Computed values

PBE+D3(BJ) gives AuGaSeTe (space group P6̄m2) (at 1 GPa) an average DOS within approximately ±0.2 eV of the Fermi level of 0.398 states/eV per atom.
GGA-PBE gives SrMgVO₄ (space group I4mm) (at 5 GPa) an average DOS within approximately ±0.2 eV of the Fermi level of 0.315 states/eV per atom, a spin polarization around the Fermi energy of 83.40 % and a highest spin magnetic moment among all atomic sites of 0.599 μB.
r²SCAN predicts that ZrPt2NiGe4 (space group Pm) (-1% uniaxial strain along [010]) has an average DOS within approximately ±0.2 eV of the Fermi level of 0.452 states/eV per atom.
rev-vdW-DF2 gives copper(I) gallium oxide (CuGaO₂) (space group Cmc2₁) (-0.75% (001) biaxial strain) an average DOS within approximately ±0.2 eV of the Fermi level of 0.390 states/eV per atom, an E_strained − E_unstrained of 0.646 meV/atom and a mean in-plane stress (negative in compression) of -0.973 GPa.
WC gives TiV (space group R-3m) an average DOS within approximately ±0.2 eV of the Fermi level of 1.739 states/eV per atom and an average Fermi velocity of 3.344 10⁵ m/s.
BLYP predicts that MnFePtNi₅ (space group P4/mmm) has an average DOS within approximately ±0.2 eV of the Fermi level of 0.743 states/eV per atom, a spin polarization around the Fermi energy of -37.59 % and a highest spin magnetic moment among all atomic sites of 3.191 μB.
optB88-vdW predicts that rock salt titanium(III) nitride (space group Fm3̄m) has an average DOS within approximately ±0.2 eV of the Fermi level of 0.432 states/eV per atom and an average Fermi velocity of 6.892 10⁵ m/s.
LDA gives AgInSSe (space group P3m1) (remark: doubtful: the k-mesh, or the interpolation on it, may be too coarse) an average DOS within approximately ±0.2 eV of the Fermi level of 0.276 states/eV per atom.
PBE+D3(BJ) predicts that Zr₂Pd₃AlCl₂ (space group I4̄m2) (at 1.5 GPa) has an average DOS within approximately ±0.2 eV of the Fermi level of 0.535 states/eV per atom.
GGA-PBEsol predicts that TiNbMo₄ (space group P2/m) (at 3 GPa) has an average DOS within approximately ±0.2 eV of the Fermi level of 0.742 states/eV per atom.
GGA-PBE gives Ta₂Nb₂CN₃ (space group P3m1) (+1.5% (0001) biaxial strain) an average DOS within approximately ±0.2 eV of the Fermi level of 0.274 states/eV per atom, an E_strained − E_unstrained of 10.07 meV/atom and a mean in-plane stress (negative in compression) of 9.952 GPa.
LDA predicts that InBAs₂ (space group P4̄m2) (+3% (001) biaxial strain) has an average DOS within approximately ±0.2 eV of the Fermi level of 0.036 states/eV per atom, an E_strained − E_unstrained of 14.28 meV/atom and a mean in-plane stress (negative in compression) of 3.732 GPa.
r²SCAN predicts that IrPtSi2 (space group Pmn21) (-0.5% uniaxial strain along [100]) has an average DOS within approximately ±0.2 eV of the Fermi level of 0.121 states/eV per atom, an E_strained − E_unstrained of 0.279 meV/atom and a σ (uniaxial, tension positive) of -1.237 GPa.
GGA-PBE gives Hf2Ti3N5 (space group R-3m) (+1% uniaxial strain along [11-20]) an average DOS within approximately ±0.2 eV of the Fermi level of 0.396 states/eV per atom, an E_strained − E_unstrained of 1.240 meV/atom and a σ (uniaxial, tension positive) of 3.907 GPa.
GGA-PBEsol gives B2 TiPt an average DOS within approximately ±0.2 eV of the Fermi level of 1.449 states/eV per atom and an average Fermi velocity of 3.827 10⁵ m/s.
revPBE predicts that HgBiO₂ (space group P4mm) (at 4 GPa) has an average DOS within approximately ±0.2 eV of the Fermi level of 0.948 states/eV per atom and an average Fermi velocity of 1.763 10⁵ m/s.
GGA-PBEsol predicts that tungsten monophosphide (WP) (space group P6̄m2) (at 2.5 GPa) has an average DOS within approximately ±0.2 eV of the Fermi level of 0.371 states/eV per atom and an average Fermi velocity of 6.980 10⁵ m/s.
GGA-PBE predicts that LiMg₂Pt (space group Fm3̄m) has an average DOS within approximately ±0.2 eV of the Fermi level of 0.373 states/eV per atom, an average Fermi velocity of 8.113 10⁵ m/s, a G_VRH of 36.67 GPa, a Young's modulus E in the Hill approximation of 94.07 GPa, a C11 of 98.46 GPa and a C12 of 58.96 GPa.
PBE+rVV10L gives TiMoSe₃Te (space group P3m1) an average DOS within approximately ±0.2 eV of the Fermi level of 0.314 states/eV per atom.
PBE+rVV10L predicts that an ultrathin sheet of Cd₃GeSSe₂Te has an average DOS within approximately ±0.2 eV of the Fermi level of 0.197 states/eV per atom.
GGA-PBEsol predicts that TiIr2Al (space group P4/mmm) (on the lattice of TiCo2Al) has an average DOS within approximately ±0.2 eV of the Fermi level of 0.801 states/eV per atom and an average Fermi velocity of 3.183 10⁵ m/s.
LDA gives ordered Sn₀.₂₅Ge₀.₇₅ (space group R3m) an average DOS within approximately ±0.2 eV of the Fermi level of 0.073 states/eV per atom.
r²SCAN predicts that WIrO₄ (space group P6̄m2) has an average DOS within approximately ±0.2 eV of the Fermi level of 0.938 states/eV per atom.
LDA predicts that IrNiGe2 (space group Pmn21) has an average DOS within approximately ±0.2 eV of the Fermi level of 0.190 states/eV per atom.